DFT results

* intermediate for Si-O bond breaking in wet etching of SiO2 by aqueous HF2⁻ (cluster model Si(OH)2F-OSi(OH)3), 4 further explicit waters, etchant at 1 mol/L, associative path; at this point: adduct: ωB97M-V/SMD//B3LYP-D4 Si–O(leaving group) Wiberg bond index 0.66, IAO-derived charge of the silicon center 1.96 e, IAO charge q(O) of the leaving atom -1.03 e
* intermediate in the aqueous cleavage of the Si-O bond of SiH(SiH3)2-OH (a cluster model of silicon) by acid hydrolysis with H3O⁺, 3 further explicit waters, etchant at 1 mol/L, associative path; at this point: adduct: ωB97M-V/SMD//B3LYP-D4 Si–O(leaving group) Wiberg bond index 0.25, IAO-derived charge of the silicon center 0.60 e, IAO charge q(O) of the leaving atom -0.73 e